Calculated properties

[SevenNet-0+D3(BJ) (machine-learned potential)] MgCd4S3Te2 (No. 160) (remark: without LO-TO splitting): ω_max(Γ) = 334 cm-1
[SevenNet-l3i5 (machine-learned potential)] Zn3Hg2S5 (No. 160), uniaxial strain ε = +2% along [11-20] (remark: without LO-TO splitting): ω_max(Γ) = 312 cm-1
[PET-OMat-S (machine-learned potential)] ZnPt2In (Pmm2), on the lattice of MgPt2In (remark: without LO-TO splitting): ω_max(Γ) = 165 cm-1
[GGA-PBEsol] IrNbHf2O8 (No. 35) (remark: without LO-TO splitting): ω_max(Γ) = 783 cm-1